DFT results

Mn2FeAl [P4mm] by r²SCAN+rVV10 => D(E) averaged from about 0.4 eV below to about 0.4 eV above E_F 0.690 states/eV per atom, spin polarization around the Fermi energy -28.18 %, highest spin moment of any atom 3.558 μB